Calculated properties

| Compound | Space group | Functional | Remark | Result |
|---|---|---|---|---|
| Y2C3N6 | C2/m | r2SCAN | - | temperature coefficient of the valence band edge at 300 K (fixed lattice) 0.48 meV/K; zero-point renormalization of the valence band maximum at fixed lattice parameters 246 meV; phonon-induced shift of the valence band top at T = 300 K in a fixed cell 332 meV |
| Ca5Al2Sb6 | Pbam | r2SCAN | - | temperature coefficient of the valence band edge at 300 K (fixed lattice) 0.02 meV/K; zero-point renormalization of the valence band maximum at fixed lattice parameters 16 meV; phonon-induced shift of the valence band top at T = 300 K in a fixed cell 19 meV |
| AuGeAs | C2 | r2SCAN | - | temperature coefficient of the conduction band edge at 300 K (fixed lattice) -0.14 meV/K; zero-point renormalization of the conduction band minimum at fixed lattice parameters -11 meV; phonon-induced CBM shift at T = 300 K in a fixed cell -44 meV |
| ottemannite Sn2S3 | - | r2SCAN | - | temperature coefficient of the valence band edge at 300 K (fixed lattice) 0.16 meV/K; zero-point renormalization of the valence band maximum at fixed lattice parameters 52 meV; phonon-induced shift of the valence band top at T = 300 K in a fixed cell 88 meV |
| chalcopyrite InAgSe2 | I-42d | r2SCAN | - | temperature coefficient of the conduction band edge at 300 K (fixed lattice) 0.00 meV/K; zero-point renormalization of the conduction band minimum at fixed lattice parameters -11 meV; phonon-induced CBM shift at T = 300 K in a fixed cell -8 meV |
| TeO3 | R-3c | r2SCAN | - | temperature coefficient of the valence band edge at 300 K (fixed lattice) 0.44 meV/K; zero-point renormalization of the valence band maximum at fixed lattice parameters 270 meV; phonon-induced shift of the valence band top at T = 300 K in a fixed cell 342 meV |
| SrSi2O5 | Cmce | r2SCAN | - | temperature coefficient of the valence band edge at 300 K (fixed lattice) 0.48 meV/K; zero-point renormalization of the valence band maximum at fixed lattice parameters 456 meV; phonon-induced shift of the valence band top at T = 300 K in a fixed cell 537 meV |
| chalcopyrite ZnGeP2 | I-42d | r2SCAN | - | temperature coefficient of the valence band edge at 300 K (fixed lattice) 0.08 meV/K; zero-point renormalization of the valence band maximum at fixed lattice parameters 21 meV; phonon-induced shift of the valence band top at T = 300 K in a fixed cell 36 meV |
| AlAsO4 | P3121 | r2SCAN | - | temperature coefficient of the valence band edge at 300 K (fixed lattice) 0.60 meV/K; zero-point renormalization of the valence band maximum at fixed lattice parameters 436 meV; phonon-induced shift of the valence band top at T = 300 K in a fixed cell 548 meV |
| ZnAs2 | P21/c | r2SCAN | - | temperature coefficient of the valence band edge at 300 K (fixed lattice) 0.13 meV/K; zero-point renormalization of the valence band maximum at fixed lattice parameters 19 meV; phonon-induced shift of the valence band top at T = 300 K in a fixed cell 47 meV |
| SnCdP2 chalcopyrite | - | r2SCAN | - | temperature coefficient of the valence band edge at 300 K (fixed lattice) 0.08 meV/K; zero-point renormalization of the valence band maximum at fixed lattice parameters 17 meV; phonon-induced shift of the valence band top at T = 300 K in a fixed cell 32 meV |
| SnZnAsP | I212121 | r2SCAN | - | temperature coefficient of the conduction band edge at 300 K (fixed lattice) -0.13 meV/K; zero-point renormalization of the conduction band minimum at fixed lattice parameters -17 meV; phonon-induced CBM shift at T = 300 K in a fixed cell -45 meV |
| ZrP2S6 | P42/m | r2SCAN | - | temperature coefficient of the conduction band edge at 300 K (fixed lattice) -0.17 meV/K; zero-point renormalization of the conduction band minimum at fixed lattice parameters -65 meV; phonon-induced CBM shift at T = 300 K in a fixed cell -93 meV |
| Ga4As3P | P-43m | r2SCAN | - | temperature coefficient of the valence band edge at 300 K (fixed lattice) 0.13 meV/K; zero-point renormalization of the valence band maximum at fixed lattice parameters 23 meV; phonon-induced shift of the valence band top at T = 300 K in a fixed cell 49 meV |
| IrSbTe | P213 | r2SCAN | - | temperature coefficient of the valence band edge at 300 K (fixed lattice) 0.18 meV/K; zero-point renormalization of the valence band maximum at fixed lattice parameters 24 meV; phonon-induced shift of the valence band top at T = 300 K in a fixed cell 62 meV |
| Rb6AlSb3 | P21/m | r2SCAN | The slope is steeper than 3 meV/K, far beyond any that we have tested, so it's doubtful; By 300 K the gap moves by over half of itself, which is too much for a theory of second order | temperature coefficient of the valence band edge at 300 K (fixed lattice) 0.75 meV/K; zero-point renormalization of the valence band maximum at fixed lattice parameters 61 meV; phonon-induced shift of the valence band top at T = 300 K in a fixed cell 254 meV |
| chalcopyrite AlCuSe2 | I-42d | r2SCAN | - | temperature coefficient of the conduction band edge at 300 K (fixed lattice) -0.18 meV/K; zero-point renormalization of the conduction band minimum at fixed lattice parameters -31 meV; phonon-induced CBM shift at T = 300 K in a fixed cell -69 meV |
| Ti3O3N2 | Cmcm | r2SCAN | - | temperature coefficient of the conduction band edge at 300 K (fixed lattice) -0.02 meV/K; zero-point renormalization of the conduction band minimum at fixed lattice parameters -133 meV; phonon-induced CBM shift at T = 300 K in a fixed cell -130 meV |
| Ga2SrSe4 | Cccm | r2SCAN | - | temperature coefficient of the conduction band edge at 300 K (fixed lattice) -0.19 meV/K; zero-point renormalization of the conduction band minimum at fixed lattice parameters -42 meV; phonon-induced CBM shift at T = 300 K in a fixed cell -81 meV |
| MoW7Se16 | P-6m2 | r2SCAN | - | temperature coefficient of the valence band edge at 300 K (fixed lattice) 0.01 meV/K; zero-point renormalization of the valence band maximum at fixed lattice parameters 3 meV; phonon-induced shift of the valence band top at T = 300 K in a fixed cell 5 meV |
| 4H-SiC | P63mc | r2SCAN | - | temperature coefficient of the valence band edge at 300 K (fixed lattice) 0.11 meV/K; zero-point renormalization of the valence band maximum at fixed lattice parameters 111 meV; phonon-induced shift of the valence band top at T = 300 K in a fixed cell 128 meV |
| altaite (PbTe) | - | r2SCAN | - | temperature coefficient of the conduction band edge at 300 K (fixed lattice) -0.11 meV/K; zero-point renormalization of the conduction band minimum at fixed lattice parameters -13 meV; phonon-induced CBM shift at T = 300 K in a fixed cell -40 meV |
| AlGaAg2Se4 | I-4 | r2SCAN | - | temperature coefficient of the conduction band edge at 300 K (fixed lattice) -0.13 meV/K; zero-point renormalization of the conduction band minimum at fixed lattice parameters -23 meV; phonon-induced CBM shift at T = 300 K in a fixed cell -50 meV |
| SnZn2SiAs4 | I-4 | r2SCAN | - | temperature coefficient of the valence band edge at 300 K (fixed lattice) 0.13 meV/K; zero-point renormalization of the valence band maximum at fixed lattice parameters 19 meV; phonon-induced shift of the valence band top at T = 300 K in a fixed cell 47 meV |